DFT-r2SCAN gives SnNa5P3 [P21/c] a nearest-neighbour Sn–P distance of 2.51 angstrom and a nearest-neighbour Na–P distance of 2.86 angstrom.
DFT-r2SCAN predicts that CuIrCa2 [Amm2] has a nearest-neighbour Ir–Cu distance of 2.42 angstrom, a nearest-neighbour Ca–Cu distance of 2.92 angstrom and a nearest-neighbour Ca–Ir distance of 2.93 angstrom.
DFT-r2SCAN predicts that GaCu6Ge [Pmm2] has a Cu–Cu nearest-neighbor distance of 2.56 angstrom, a nearest-neighbour Cu–Ga distance of 2.56 angstrom and a nearest-neighbour Cu–Ge distance of 2.57 angstrom.
DFT-r2SCAN predicts that Pd2Hf2Mg [P4/mbm] has a nearest-neighbour Hf–Pd distance of 2.74 angstrom and a nearest-neighbour Mg–Pd distance of 2.98 angstrom.